Calculated properties

The (100) surface of ScFeSi in I4/mmm (9.6 Å film) was studied in MACE-MPA-0 (machine-learned potential), where its surface energy equals 1.86 J/m². a (1 0 1)-oriented KRh2P2 surface in I4/mmm, no. 139 (3.7 Å thick layer) was studied in r2SCAN, where its surface energy equals 1.07 J/m². The (010) surface of Mg2AgInSe4 in Cm (4.3 Å film) was studied in r2SCAN+rVV10, where its surface energy equals 0.46 J/m². Within PBEsol, the (001) surface of SrSeO3 in P21/m (6.2 Å film) is found to have a surface energy of 0.27 J/m². a (1 0 0)-oriented Ti2NbCN2 surface in I4mm, no. 107 (7.6 Å thick layer) was studied in PET-OMat-S (machine-learned potential), where its surface energy equals 2.65 J/m². The (110) surface of Pt4PdAu in P4/mmm (7.9 Å film) was studied in EAM (force field), where its surface energy equals 1.90 J/m². a (1 0 0)-oriented LaGaAl3 surface in I4mm, no. 107 (4.3 Å thick layer) was studied in BEEF-vdW (remark: doubtful: it includes the strain energy of another functional's geometry), where its surface energy equals 1.04 J/m². Within HSE06, a (10-10)-oriented CaNi2Ga surface in P63/mmc, no. 194 (7.1 Å thick layer) (remark: doubtful: it includes the strain energy of another functional's geometry) is found to have a surface energy of 1.48 J/m². a (1 1 0)-oriented CsCl-type LaAg surface (15.9 Å thick layer) was studied in r2SCAN, where its surface energy equals 0.80 J/m². The (100) surface of CuTa2O6 in P-1 (3.6 Å film) was studied in LDA+U (remark: not the ground state; doubtful: it includes the strain energy of another functional's geometry), where its surface energy equals 0.92 J/m². The (101) surface of tetragonal scheelite BiVO4 in I41/a (4.7 Å film) was studied in LDA (remark: doubtful: it includes the strain energy of another functional's geometry), where its surface energy equals 0.54 J/m². a (0 0 1)-oriented CoPtSi2 surface in P21, no. 4 (4.7 Å thick layer) was studied in PBEsol, where its surface energy equals 1.03 J/m².